[HSE06 on r2SCAN geometries] low-density a-InGaZnO4 (ρ = 5.24 g/cm³), Zn atom (bonded to 4 O; 2.16 Å from the defect) at an O vacancy holding one H (charge -1; as H on metal; the missing O was bonded to 2 In and 1 Zn; nearest metals In at 1.6 Å, In at 1.8 Å, Zn at 2.2 Å, Zn at 2.6 Å and In at 3.4 Å) (remark: such values missed their lab check; a learned potential made the glass; metals trap two of the electrons, and in HSE06 such forms are almost never as stable as charge +1; the sign means little, as η is near 1): quadrupole coupling C_Q of ⁶⁷Zn = -20.6 MHz